Calculated properties

| formula | symmetry | case | theory | remark | electron effective mass [m0] |
|---|---|---|---|---|---|
| rhombohedral bismuth ferrite | - | -1% (11-20) biaxial strain | PBEsol | - | 3.17 |
| C16H10HgN4S4 | No. 5 | -2.4% (001) biaxial strain | rVV10 | doubtful | 0.57 |
| GaAl4P5 | I-4m2 | - | PBEsol | doubtful | 0.33 |
| SO2 | Aea2 | +1% uniaxial strain along [010] | HSE06+D3 | - | 2.77 |
| Rb3K2LiBi2 | R-3m | - | TASK | - | 0.24 |
| Cd3BeMg2Te6 | No. 156 | - | mBJ | - | 0.20 |
| Ge6SnSi3C6 | No. 6 | -1% (001) biaxial strain | TASK | - | 0.28 |
| Ca3SbBrCl2 | P4/mmm | - | BEEF-vdW | - | 0.46 |
| AuH4WNTe4 | No. 82 | - | r2SCAN+D3(BJ) | doubtful: two programs disagree under rev-vdW-DF2 | 1.33 |
| Li2MgZrSeS3 | Pm | - | vdW-DF-cx | - | 0.41 |
| CAtN | No. 160 | at the lattice parameters of CIN | r2SCAN+D3(BJ)+SOC | - | 0.87 |
| hexachlorobenzene (C6Cl6) | - | - | r2SCAN+D3(BJ) | - | 0.80 |
| Hg3BeS2Se2 | No. 160 | - | HLE16 | - | 0.11 |
| C12H16CdN2S8 | No. 12 | +0.8% (010) biaxial strain | r2SCAN+rVV10 | - | 1.81 |
| Sn2GeSiO8 | No. 82 | - | r2SCAN | - | 0.25 |
| Tl2SnCl6 | Fm-3m | +1.5% biaxial strain in the (001) plane, other dimensions held | LDA | - | 0.38 |
| C2H8IN | C2/m | - | HSE06+D3 | - | 0.77 |
| C6H8O4 | No. 1 | +2.4% (010) biaxial strain | SCAN+rVV10 | doubtful | 2.91 |
| magnesium orthogermanate (Mg2GeO4) | No. 227 | at a pressure of 7.5 GPa | WC | - | 0.32 |
| PtHfS3Te | No. 156 | +4.5% uniaxial deformation along [0001] | r2SCAN+rVV10 | - | 0.65 |
| Ga2In2Te3Se3 | No. 8 | at the lattice parameters of In2Ga2Te3S3 | rev-vdW-DF2 | doubtful: the gap is so narrow that the bands may be inverted | 0.08 |
| Bi2Li4Ba | No. 166 | - | r2SCAN+rVV10 | - | 0.37 |
| Ag3Rb3As2 | No. 166 | - | r2SCAN | - | 0.34 |
| Al2Sc2B3N7 | No. 44 | at the lattice parameters of Ga2Al2B3N7 | vdW-DF-C09 | - | 0.48 |
| Ti2HfPb3O9 | No. 6 | - | r2SCAN | doubtful | 1.14 |
| Al2SeSCl2 | Pm | +2.4% uniaxial strain along [010] | TASK | doubtful | 0.46 |
| Al2Ga3In2P7 | No. 160 | +0.75% uniaxial deformation along [1-100] | PBEsol | doubtful | 0.13 |
| W2MoSe6 | P-6m2 | -1.5% biaxial strain in the (0001) plane | rev-vdW-DF2 | - | 0.52 |
| beta-lead(II) oxide | - | +2.4% (100) biaxial strain | rev-vdW-DF2 | - | 0.34 |
| ZnAs2Te | No. 160 | +0.5% (0001) biaxial strain | LDA | - | 0.19 |
| TeSe3O | No. 1 | +1.5% uniaxial deformation along [010] | PBEsol | doubtful | 0.74 |
| GeSi7 | No. 8 | -1.6% (010) biaxial strain | LDA | doubtful: the gap is so narrow that the bands may be inverted | 0.27 |